First-principles data

Task: estimate the r2SCAN-D4//ωB97X-D3(BJ) result for gaseous NbO(OH)(OiPr)2 (name: hydroxodiisopropoxooxoniobium) (remark: not checked against measurements).
Answer: vertical ionization energy 9.23 eV, first adiabatic ionization energy 9.01 eV, AEA -0.04 eV and anion VDE 0.91 eV

Task: estimate the binary-encounter-Bethe (BEB) theory on G0W0 levels//ωB97X-D3(BJ) result for gaseous AlMe2(OtBu) (name: (tert-butoxo)dimethylaluminium) (remark: not checked against measurements).
Answer: σ_ion (total, electron impact, 70 eV) 23.0 Å², σ_ion (total, electron impact, 100 eV) 22.2 Å², σ_ion (total, electron impact, 200 eV) 17.5 Å², σ_ion (total, electron impact, 500 eV) 10.2 Å² and σ_ion (total, electron impact, 1000 eV) 6.15 Å²

Task: estimate the DFT (r2SCAN) result for a defect pair of substitutional Be on the Ga site and substitutional Sc on the Ga site (Be_{Ga}–Sc_{Ga}) in hexagonal gallium(III) nitride (total magnetic moment 1 μB for q = 0 and 0 μB for q = -1) (remark: one charge would lose its carrier to a band; such energies were too low in their lab check).
Answer: vertical optical emission energy, conduction band to defect, charge 0 before capture 1.42 eV and vertical photoionization energy for hole emission from charge state 0 0.95 eV

Q: What does r2SCAN+rVV10 give for the etch step (*C)3Si• + Br2(g) → (*C)3SiBr + Br(g) (the dangling bond taking Br from Br2) on 4H-SiC(0001) surface with each topmost Si atom terminated by one H atom (0.98 nm² surface cell) (remark: on the hexagonally stacked one of this polytype's two terraces)?
A: The length of the newly formed Si–Br bond in the product is 2.25 Å.

Task: estimate the r2SCAN ΔSCF on r2SCAN+rVV10 geometries result for an O atom (in OH; bonded to H, and to 3 La of the surface; donating an H bond to O) of reacted H2O2 (split into 2 × OH (on La)) on adsorbate-free hexagonal La2O3(0001) (adsorbed at an areal density of 0.83/nm²) (remark: its lab check passed, but had no case like this; other products may be lower; a little less sure, as it converged slowly).
Answer: BE(O 1s) relative to E_vac of the surface prior to adsorption (single-line experimental calibration) 535.13 eV

Task: estimate the ωB97X-D3(BJ) result for gaseous Pt(C2H5)(CH3)2(cod)I (cod: 1,5-cyclooctadiene).
Answer: total dipole moment 6.08 D

Task: estimate the PBE0-D3(BJ)/SMD//B3LYP-D4 result for the Si-Si bond rupture of SiF2-Si under attack by water (with help from H3PO4) in aqueous solution, on an edge of a ten-atom cage of silicon with H caps, as on a (100) face (cluster model) (1 M etchant, 3 more waters treated explicitly, associative channel, distinct from the lowest-lying path found) (remark: this method missed its lab check).
Answer: overall free-energy barrier ΔG‡ (25 °C, largest climb from the reactants or any earlier minimum) 80.6 kJ mol⁻¹

Task: estimate the LAK on r2SCAN geometries result for an O atom (bonded to 1 In and 2 Ga; to 2 In and 2 Ga without the defect; 3.57 Å from the defect) at an O vacancy holding one H (charge -1; as H on metal; the missing O was bonded to 1 In and 2 Ga; nearest metals In at 1.8 Å, Ga at 1.8 Å, Ga at 2.4 Å, Ga at 3.2 Å and Ga at 3.3 Å) in a-InGaZnO (In:Ga:Zn = 1:4:1) (remark: such values missed their lab check; a learned potential made the glass; metals trap two of the electrons, and in HSE06 such forms are almost never as stable as charge +1).
Answer: ¹⁷O C_Q 2.99 MHz

Q: What does r2SCAN+rVV10 give for the band of the O-H stretch of hydrogen-bonded OH bonded to Si (the lower in wavenumber of 2 such; one mode per cell) at the reacting site before the step O-H* + SiMe3(OMe) → O-SiMe2(OMe)* + CH4 on a-SiO2 (4.1 OH/nm²) (cell area 1.5 nm²) (remark: such values missed their lab check in r2SCAN+rVV10; one small patch, and a learned potential made the glass; rough for a hydrogen-bonded group)?
A: The Morse estimate of the anharmonic vibrational wave number is 3273 cm^-1.

Task: estimate the HSE06 + transition-state theory with r2SCAN prefactors result for O_i defect in amorphous In-Ga-Zn oxide, cation ratio In:Ga:Zn = 2:1:3 (average over sites) (remark: a learned potential made the glass; not checked against measurements; it may sooner change its charge at some sites; a lower hop is often missed).
Answer: log10 Γ for the lowest-barrier hop of the extra oxide ion, Γ in s⁻¹, q = -2, 100 °C -0.3, log10 Γ for the lowest-barrier hop of the extra oxide ion, Γ in s⁻¹, q = -2, 250 °C 3.5 and log10 Γ for the lowest-barrier hop of the extra oxide ion, Γ in s⁻¹, q = -2, 400 °C 5.6

Task: estimate the r2SCAN+rVV10 result for the band of the antisymmetric C-H stretch of CH3 bonded to Si (4 modes per cell) at the reacting site after the step SiMe3(NMe2) → SiMe3* + NMe2* on clean MgO(100) slab (cell area 1.4 nm²) (remark: not checked against measurements; the product may have lower forms).
Answer: IR intensity per cell with the field normal to the surface 3.6 km/mol

Task: estimate the PBEsol ΔSCF on r2SCAN+rVV10 geometries result for a surface W atom (bonded to 10 W, and to C and O of the adsorbate; 0.1 Å above the adsorbate-free surface's top heavy atom; one of 4 alike) beside the adsorbed product of the step Ru(dmbd)(CO)3 → Ru(dmbd)(CO)2* + CO* (dmbd = 2,3-dimethylbutadiene) on W(110) (clean surface) (adsorbed at an areal density of 0.88/nm²) (remark: its lab check passed, but had no case like this; the product may have lower forms).
Answer: W 4f7/2 BE (vs. E_F, one-point calibration to experiment) 31.39 eV and ΔE_B(W 4f7/2) relative to the substrate line 0.00 eV

Q: What does r2SCAN ΔSCF on r2SCAN+rVV10 geometries give for an N atom (in a molecule with no bond to the surface; bonded to 2 C and Zr; accepting an H bond from N; one of 3 alike) of intact adsorbed ZrCp(NMe2)3 on β-Si3N4 (0001) facet functionalized with NH2 at 6.0/nm² and NH at 6.0/nm² (adsorbed at an areal density of 0.67/nm²) (remark: not checked against measurements)?
A: The shift in N 1s binding energy from N bonded to 2 C and Zr in gas-phase ZrCp(NMe2)3 (mean over 3 atoms) is -0.55 eV, the initial-state part of the N 1s shift (relative to N bonded to 2 C and Zr in gaseous ZrCp(NMe2)3, a mean over 3 such atoms) is 0.26 eV and the final-state (screening) part of the N 1s shift (relative to N bonded to 2 C and Zr in gaseous ZrCp(NMe2)3, a mean over 3 such atoms) is -0.81 eV.

Q: What does rev-vdW-DF2 give for outward diffusion of H at the ferromagnetic Ni(100) surface (1.8 H atoms/nm², from its most stable site 2.15 to 4.3 Å deep to that up to 2.15 Å deep) (remark: this method missed its lab check)?
A: The overall energy barrier without zero-point correction is 0.45 eV, the ΔE_ZPE (transition state minus initial state) is 0.05 eV and the attempt frequency at 300 °C is 8.1e+12 s⁻¹.

Q: What does HSE06+rVV10 on r2SCAN+rVV10 geometries give for Pb adatom on a free-standing 1H-WS2 monolayer with a nearest-neighbour S divacancy in the top layer (relaxed adsorption geometry, approach from above, periodic sheet of 79 atoms)?
A: The absolute HOMO level on the vacuum scale, atom side is -5.43 eV and the absolute LUMO level on the vacuum scale, atom side is -4.56 eV.

Q: What does HSE06 on r2SCAN geometries give for an O atom (bonded to 3 In and 1 Ga; 2.69 Å from the defect) at an O vacancy holding two H (charge 0; as two H on metals; the missing O was bonded to 3 In; nearest metals In at 2.1 Å, In at 2.2 Å, In at 2.2 Å, In at 3.0 Å and In at 3.4 Å) in a-InGaZnO (In:Ga:Zn = 4:1:1) (remark: such values missed their lab check; a learned potential made the glass)?
A: The ¹⁷O C_Q is -2.73 MHz.

Task: estimate the hybrid DFT (HSE06) result for P on Si's site with added H near the interface of Si3N4 on Si(001) (9.3 Å into the Si from interface 1) (remark: one site in one model; not checked against measurements).
Answer: H binding energy at fixed charge state q = +1 (free-atom reference, positive = bound) 0.77 eV

Q: What does RPBE//r2SCAN+rVV10 give for the etch step *Al + *OH + HF(g) + HF(g) → *Al-F + HF(g) + H2O(g) (HF turning OH into H2O, with a second HF as the proton's relay) on (10-10) surface of AlN with one OH bonded to each outermost aluminum atom and one H to each outermost nitrogen atom (0.93 nm² surface cell) (remark: not checked against measurements; the surface is metastable, as it has a lower form)?
A: The energy of co-adsorption of both molecules prior to reaction (exothermic negative) is -0.74 eV, the energy of the separated products relative to the separated reactants is -0.51 eV, the reaction energy E_rxn (separated reactants to separated products, best of the sites sampled) is -0.51 eV, the ΔE_rxn from isolated reactants to adsorbed products (before desorption) is -0.46 eV and the ΔE_des for removal of both gas-phase products is -0.05 eV.

Q: What does HISS give for a Ta interstitial defect (Ta_{i}) in alpha-aluminum oxide in R-3c, #167 (total spin moment of 2 μB in the -1 charge state and 1 μB in the -2 charge state, with a metastable structure in the -2 charge state) (remark: one charge is never the lowest (negative U); the spin is unsure; such values missed their lab check)?
A: The Franck–Condon energy E_FC in final charge state -1, from the ground-state geometry of initial charge state -2 is 1.18 eV, the S (q = -1, from the q = -2 geometry) is 20, the effective mode energy in charge state -1, one-dimensional -1/-2 configuration coordinate is 48 meV, the Franck–Condon energy E_FC in final charge state -2, from the ground-state geometry of initial charge state -1 is 1.16 eV, the S (q = -2, from the q = -1 geometry) is 19 and the effective mode energy in charge state -2, one-dimensional -1/-2 configuration coordinate is 49 meV.

Task: estimate the harmonic transition-state theory on RPBE//rev-vdW-DF2 result for the reaction H2* + F* → HF* + H* on Rh(111) precovered with 11.9 F per nm² (surface cell area 1.01 nm²) (remark: an adsorbed state may be short-lived).
Answer: base-10 logarithm of the per-site reverse rate constant in s⁻¹ at 300 °C and unit coverages -4.1

Q: What does r2SCAN+rVV10 give for (0001)-oriented wurtzite AlN between shorted (111)-oriented platinum electrodes (8 cation planes thick, fcc Pt strained to fit the film, abrupt single-domain model, with 1/3 N added for each outermost cation at its top interface, polarized away from the top interface, at the interface that the polarization points away from) (remark: not checked against measurements; an electrode reconstructed)?
A: The number of contacts per unit area between film N and electrode Pt atoms is 20.0 per nm², the shortest distance from a film nitrogen atom to an electrode platinum atom is 2.00 Å, the average N(film)–Pt(electrode) contact distance is 2.09 Å, the number of contacts per unit area between film Al and electrode Pt atoms is 4.0 per nm², the shortest distance from a film aluminum atom to an electrode platinum atom is 2.85 Å and the average Al(film)–Pt(electrode) contact distance is 2.85 Å.

Task: estimate the HSE06 on r2SCAN geometries result for a Zn atom (bonded to 4 O; 3.39 Å from the defect) at an O vacancy with one H 2.9 Å away (charge -1; as H on metal; the missing O was bonded to 1 Ga and 3 Zn; the metals nearest to the vacant site are Zn at 1.7 Å, Ga at 1.7 Å, Zn at 1.7 Å, Zn at 2.6 Å and Zn at 2.9 Å) in a-InGaZnO (In:Ga:Zn = 1:3:6) (remark: such values missed their lab check; a learned potential made the glass; metals trap two of the electrons, and in HSE06 such forms are almost never as stable as charge +1).
Answer: zinc-67 quadrupolar coupling C_Q 16.3 MHz

Q: What does transition-state theory on r2SCAN+rVV10 give for the reaction Si-O + HCl → Si-Cl + H-O of one molecule with one Si-O bond in amorphous SiO_x network with stoichiometry x = 1.5 (represented by Si44O66) (one bond chosen as representative, 1.63 Å long, coordination 4 O at the attacked Si and 2 Si at the leaving O, angle at that O 156°) (remark: not checked against measurements; the glass is a bond-switching model; no tunnelling or back reaction)?
A: The pre-exponential factor including the ZPE term at 900 °C (log10 of the value in s⁻¹) is 11.9.

Task: estimate the DFT (r2SCAN) result for an extra Ca atom in amorphous La2O3 (charge +2, mean over cells' lowest sites) (remark: a learned potential made the glass).
Answer: atoms-in-molecules (AIM) charge on Ca 1.53 e and net spin moment 0.0 μB

Q: What does r2SCAN+rVV10 give for an F atom (bonded to Si of the surface; F-surface Si 1.61 Å) of reacted XeF2 (split into Xe (with no bond to the surface) and 2 × F (on Si)) on Si(111), with one Cl on each top Si atom (coverage 0.87 per nm²) (remark: other products may be lower)?
A: The vertical distance above the highest heavy atom of the adsorbate-free surface is 0.3 Å.

Q: What does hybrid DFT (HSE06) give for a Zr atom (bonded to 6 O at 2.07 to 2.33 Å; 2.1 Å from the defect's centre; 4.0 Å into the orthorhombic Hf0.5Zr0.5O2 from the interface) at an O vacancy (charge 0; 4.5 Å into the orthorhombic Hf0.5Zr0.5O2 from the interface) in a stack of amorphous SiO2 with an orthorhombic Hf0.5Zr0.5O2(100) overlayer (remark: one small model of the interface; the alloy is an ordered stand-in)?
A: The IAO partial charge on Zr in the ground state is 1.31 e.

Q: What does r2SCAN with semicore states give for an O atom (bonded to 1 In and 2 Ga at 1.84 to 2.14 Å) in amorphous In-Ga oxide (In:Ga = 1:2) (defect-free, quenched sample 6) (remark: such values missed their lab check; a learned potential made the glass)?
A: The ¹⁷O C_Q is 6.61 MHz.

Q: What does PBEsol + Landauer transport give for Mn substituting for Cu at the Σ5 (310)[001] symmetric tilt grain boundary in θ-CuAl2 (solute coverage of 1.1 nm⁻²) (remark: the same calculation in r2SCAN missed its lab check on pure metals' clean boundaries; may include another fault beside the boundary; the solute hardly binds there; the solute's site lies off the boundary plane; the functionals differ widely on the added resistance; what a magnetic solute adds depends strongly on the functional; the functionals differ on the solute's moment; may not be converged)?
A: The added area-specific resistance vs. the undoped boundary is 0.171 fΩ m², the Sharvin-corrected specific resistance is 0.618 fΩ m², the average electron reflection coefficient is 37.2 % and the areal Landauer conductance is 0.6013 ×10¹⁵ S/m².

Task: estimate the hybrid DFT (HSE06) result for a defect pair of substitutional B on the Si site and substitutional F on the O site (B_{Si}–F_{O}) in hafnium orthosilicate in I41/amd, #141 (charge +1, spin 1/2, about Cs symmetry, nucleus: O with 1 B at 1.43 Å and 2 Hf at 2.38 to 2.50 Å, with the most spin).
Answer: a_iso(¹⁷O) -54.9 MHz, A_dip(¹⁷O) (A∥ = A_iso + 2A_dip) -123 MHz, ¹⁷O quadrupole coupling constant -11.8 MHz, asymmetry of the EFG tensor 0.59, spin density integrated over the atom's Voronoi cell 0.798 electrons and PAW-sphere s spin population of the atom 0.013 electrons

Task: estimate the r2SCAN+rVV10 on rescaled r2SCAN geometries result for a B interstitial defect (B_{i}) in molybdenum disilicide in I4/mmm, #139 (p(B2H6) = p(H2) = 1 bar, assuming no compound formation) (remark: not checked against measurements).
Answer: base-10 logarithm of the solid solubility of boron at 100 °C in atoms per matrix atom -21.1, base-10 logarithm of the solid solubility of boron at 400 °C in atoms per matrix atom -9.5 and base-10 logarithm of the solid solubility of boron at 800 °C in atoms per matrix atom -4.0

Task: estimate the DFT (r2SCAN) result for gallium antimonide in F-43m, #216 (uniaxial tension along [100] superimposed on a constant hydrostatic tensile stress of 2 GPa, other stress components relaxed, stress and strain relative to the hydrostatic state).
Answer: dilatation at 30% applied strain in tension 19.3 %, dilatation at 32.5% applied strain in tension 20.3 % and dilatation at 35% applied strain in tension 19.8 %

Q: What does HSE06 on r2SCAN geometries give for an O atom (bonded to 2 In, 1 Ga and 1 Zn; 3.57 Å from the defect) at an O vacancy with one H 2.9 Å away (charge -1; as H on metal; the missing O was bonded to 3 In; the metals nearest to the vacant site are In at 1.9 Å, In at 1.9 Å, In at 2.0 Å, Zn at 2.9 Å and Ga at 3.5 Å) in melt-quenched amorphous InGaZnO4 (quench rate 3 K/ps) (remark: such values missed their lab check; a learned potential made the glass; metals trap two of the electrons, and in HSE06 such forms are almost never as stable as charge +1; includes a lasting rearrangement of the glass)?
A: The ¹⁷O C_Q is -2.67 MHz.